{"formula": "(001)-oriented Ti6AuGa5 surface", "sg": "#71", "case": "11.8 Å thin film", "xc": "DFT (r2SCAN)", "density of electronic states g(E) within roughly 0.2 eV on either side of the Fermi level [states/eV per atom]": 0.828}